r²SCAN+rVV10 run on Sr₅AlI₅ (C2/m) finished: Al 3p orbital occupancy per atom = 4.1, band center ε_3p − E_VBM of occupied Al states = -0.33 eV, I 5p orbital occupancy per atom = 5.7, band center ε_5p − E_VBM of occupied I states = -4.90 eV
r²SCAN run on AgZn₄Al (C2/c) finished: single-crystal elastic constant C44 = 16.6 GPa, single-crystal elastic constant C55 = 74.9 GPa, single-crystal elastic constant C66 = 33.3 GPa, single-crystal elastic constant C15 = 0.8 GPa, single-crystal elastic constant C25 = -0.8 GPa, single-crystal elastic constant C35 = -1.6 GPa